formula, symmetry, functional, bulk modulus [GPa]
Pd7Hf, Fm-3m, r2SCAN meta-GGA, 187
KLiAgSbS4, P-421m, r2SCAN meta-GGA, 31
In2Se5, C2/c, r²SCAN+rVV10, 20
AgPrSe2, P2_1/c, r2SCAN meta-GGA, 60
In4HfRuB6O18, P-1, r2SCAN meta-GGA, 179
Ca2Sr3As2Te2, R-3m, r²SCAN+rVV10, 39
CeThO4, P63mc, r²SCAN+rVV10, 177
HfScO3F, P2_1/c, r²SCAN+rVV10, 173
Pa3LuN4, Cmmm, r2SCAN meta-GGA, 219
Ru2TaSc, Fm-3m, r2SCAN meta-GGA, 220
ScZr2Pd2, I4/mmm, r2SCAN meta-GGA, 125
La3BaS4, P6_3/mmc, r²SCAN+rVV10, 74